{"formula": "AlGa2P2As", "sg": "Pmm2, No. 25", "case": "neutral O in an interstitial position (O_i), periodic cell with 24 atoms", "xc": "revPBE0", "theoretical widest gap near the Fermi level [eV]": 2.510, "theoretical gap between filled and empty levels [eV]": 2.510}
{"formula": "Pd3Ti3Ge2Si", "sg": "P-62m, No. 189", "xc": "SevenNet-l3i5 (machine-learned potential)", "formation energy [eV/atom]": -0.74}
{"formula": "LaOH", "sg": "R-3m", "case": "neutral H vacancy, 24-atom cell, from the pure elements", "xc": "r²SCAN", "formation energy [eV]": 1.33}
{"formula": "HgSrO2", "case": "(11-20)-oriented slab, with a thickness of about 12 Å", "xc": "HSE", "ionization potential [eV]": 5.31}
{"formula": "CaSc4Ni5", "sg": "P4/mmm", "case": "(110) surface, 9.0 Å film", "xc": "r²SCAN", "density of states within about 0.2 eV of the Fermi level [states/eV per atom]": 0.620}
{"formula": "Hg2Zn2Se3Te", "sg": "R3m", "case": "neutral Zn vacancy (site 2 of 2), 32-atom cell, from the pure elements", "xc": "r²SCAN+D4", "remark": "doubtful: it includes the strain energy of another functional's geometry", "formation energy [eV]": 2.44}
{"formula": "Zn3Ni2Y", "sg": "P6/mmm, No. 191", "xc": "OFR2", "density of states within about 0.4 eV of the Fermi level [states/eV per atom]": 0.595}
{"formula": "AlNbTiN", "sg": "P-6m2, No. 187", "case": "(11-20) slab, 6.0 Å thick", "xc": "HSE", "theoretical band gap [eV]": 0.00}
{"formula": "NiBa3O4", "sg": "R-3c, No. 167", "case": "substitutional Se impurity at the Ni site (Se_Ni), substitution level 1/4", "xc": "r²SCAN+rVV10", "substitution energy [eV]": 1.03}
{"formula": "1T-platinum(IV) sulfide", "sg": "P-3m1, No. 164", "case": "substitutional Ti impurity at the Pt site (Ti_Pt), substitution level 1/9", "xc": "DD-r²SCANH", "theoretical widest gap near the Fermi level [eV]": 1.085, "theoretical gap between filled and empty levels [eV]": 1.085, "measured": "undoped PtS2 (P-3m1): band gap 0.95 eV"}
{"formula": "RbTiSe2", "sg": "C2/c", "xc": "HSE", "lattice constant a [Å]": 7.804, "lattice constant b [Å]": 12.46, "lattice constant c [Å]": 6.059, "density [g/cm³]": 3.589, "mean distance to the nearest neighbour [Å]": 2.756, "β of the conventional cell [°]": 113.7}
{"formula": "Al4In2P3Sb3", "sg": "P3m1, No. 156", "case": "substitutional Zn impurity at the In site (Zn_In) (next to 3 P and 1 Sb), substitution level 1/8", "xc": "HSE", "remark": "doubtful", "net spin moment of the cell [μB]": 0.000, "largest spin moment on one atom [μB]": 0.000}
{"formula": "Cu8Co", "sg": "I4/mmm, No. 139", "case": "(101) slab, 9.7 Å thick", "xc": "PET-OMat-S (machine-learned potential)", "surface energy [J/m2]": 1.75}
{"formula": "α-YSF", "sg": "P4/nmm", "case": "(100) surface, 9.3 Å film", "xc": "GGA-PBEsol", "theoretical smallest direct gap [eV]": 1.904}
{"formula": "SnVHf10Sb4", "sg": "C2, No. 5", "case": "substitutional Zr impurity at the Hf site (Zr_Hf) (6-fold site), substitution level 1/20", "xc": "PET-MAD-S 1.6 (machine-learned potential)", "substitution energy [eV]": -0.29}
{"formula": "MgSiPAs", "sg": "Cc, No. 9", "case": "(010) slab, 8.3 Å thick", "xc": "mTASK", "electron affinity [eV]": 3.76}
{"formula": "Hf3Si3N8", "sg": "C2, No. 5", "case": "neutral vacant N site (Va_N) (site 4 of 4), periodic cell with 28 atoms", "xc": "LAK", "net spin moment of the cell [μB]": 1, "largest spin moment on one atom [μB]": 0.357}
{"formula": "AuBa2O4", "sg": "I4/mmm, No. 139", "case": "(001) slab, 19.3 Å thick", "xc": "r²SCAN+D3(BJ)", "remark": "doubtful", "work function [eV]": 3.12}
{"formula": "FeV2", "sg": "P-3m1, No. 164", "case": "(10-10) slab, 14.0 Å thick", "xc": "HSE", "density of states within about 0.2 eV of the Fermi level [states/eV per atom]": 0.372}
{"formula": "NiCuCo2P2", "sg": "P-4m2, No. 115", "xc": "HSE", "remark": "doubtful: it includes the strain energy of another functional's geometry", "energy of mixing from CoNiP and CoCuP in the P4/nmm structure [meV/atom]": 16.39}
{"formula": "Pd2Y3", "sg": "R-3, No. 148", "case": "substitutional Zr impurity at the Y site (Zr_Y) (10-fold site), substitution level 1/18", "xc": "GGA-PBEsol", "density of states within about 0.4 eV of the Fermi level [states/eV per atom]": 1.020}
{"formula": "Ti6PtTe2", "sg": "P-62m", "case": "(10-10) surface, 18.7 Å film", "xc": "r²SCAN", "work function [eV]": 3.77}
{"formula": "δ′-Ti2N", "sg": "I41/amd", "case": "In substituting for Ti, 1 in 20", "xc": "r²SCAN", "lattice constant a [Å]": 4.157, "lattice constant c [Å]": 8.851, "mean distance from the doped site to its 3 nearest neighbours [Å]": 2.326, "change in volume per atom [%]": 1.355}
{"formula": "Bi2RuNaO6", "sg": "P21/c, No. 14", "case": "(001) slab, 4.0 Å thick", "xc": "r²SCAN", "remark": "not the ground state", "ionization potential [eV]": 4.54}